First-principles data

Compound & System & Method & Remark & Band position (harmonic approximation) [cm-1] \\
\hline
α-cristobalite SiO2(101) with 4.9 single silanols per nm² & band of the Sn-O stretch of OH bonded to Sn (the higher in wavenumber of 2 such; one mode per cell) at the reacting site before the step Sn-O-H* + HfCl4 → Sn-O-HfCl3* + HCl (earlier: SnCl4 binds at O-H and loses Cl as HCl, then H2O replaces the grafted group's Cl with OH, releasing HCl (three times)), 1.6 nm² cell & r2SCAN+rVV10 & such values missed their lab check in r2SCAN+rVV10 & 629 \\